According to r2SCAN meta-GGA, tetragonal protactinium diphosphide (space group P4/nmm, tetragonal) has a shear modulus μ of 67 GPa and a tensile modulus of 172 GPa.
At the r2SCAN meta-GGA level, monoclinic Hf₁₈Sn₅SbO₄₈ (space group P2, monoclinic) shows a heat of formation of -3.26 eV atom⁻¹.
According to r2SCAN meta-GGA, monoclinic Ni₂Pd₄AgAu₃ (space group C2/m, monoclinic) (remark: the magnetic order is undecided) has a maximum local magnetic moment of 1.17 μB, a saturation magnetization of 0.22 T, an absolute value of the spin polarization at EF of 42 % and a min(E_non-FM) − EFM of 4 meV per magnetic atom.
According to r2SCAN meta-GGA, KYH4 (space group R-3m) has a mean atomic volume of 15.7 Å3/atom.
At the r2SCAN meta-GGA level, hexagonal CsNb₁₆V₉Cr₁₂Si₆Bi₂ (space group P-6m2, hexagonal) shows a mass per unit volume of 7.30 g/cm^3, a ΔE vs. competing phases of 112 meV/atom, a cohesive energy (E_coh) of 4.98 eV atom⁻¹ and a N(EF) of 0.65 per eV per atom.
According to r2SCAN meta-GGA, cubic TiPtSi (space group F-43m, cubic) has a mean atomic volume of 16.8 Å3/atom.
According to r2SCAN meta-GGA, orthorhombic Nb₆HgBi (space group Cmcm, orthorhombic) has a mass per unit volume of 9.76 g/cm^3, a cohesive energy (E_coh) of 5.13 eV atom⁻¹ and a N(EF) of 0.818 per eV per atom.
According to r2SCAN meta-GGA, monoclinic Ce₈BiTh₃O₂₄ (space group P2/m, monoclinic) has an incompressibility of 187 GPa.
At the r2SCAN meta-GGA level, tetragonal MnFeGa₂ (space group P4/mmm, tetragonal) shows a mass per unit volume of 7.74 g/cm^3, a ΔE vs. competing phases of -2 meV/atom, a cohesive energy (E_coh) of 3.58 eV atom⁻¹ and a N(EF) of 0.44 per eV per atom.
At the r2SCAN+rVV10 level, orthorhombic AgHgSI (space group P2₁2₁2₁, orthorhombic) shows a heat of formation of -0.26 eV atom⁻¹.
At the r2SCAN meta-GGA level, Li2CaMgAl2N4 (space group P1) shows an incompressibility of 118 GPa.
According to r2SCAN meta-GGA, KY3Si4 (space group Pmmn) has a mass per unit volume of 3.66 g/cm^3, a ΔE vs. competing phases of 45 meV/atom, a cohesive energy (E_coh) of 4.65 eV atom⁻¹ and a N(EF) of 0.46 per eV per atom.
According to GGA-PBEsol, TmTi31C32 (space group C2/m) (compare: mixture) (remark: 4f levels left out) has a volume calculated with the PBEsol functional of 10.02 Å3/atom and an energy of formation ΔEf (GGA-PBEsol) of -0.869 eV atom⁻¹.
According to r2SCAN meta-GGA, pyrochlore gadolinium titanate(110) surface has a surface energy γ of 1.24 J/m2.
At the r2SCAN meta-GGA level, hexagonal MnFeGe (space group P-62m, hexagonal) shows a ΔE vs. competing phases of 31 meV/atom and a N(EF) of 0.61 per eV per atom.
At the r2SCAN meta-GGA level, Mg4Zr4Ta2Mo6In2C9 (space group C2/m) shows a heat of formation of -0.46 eV atom⁻¹.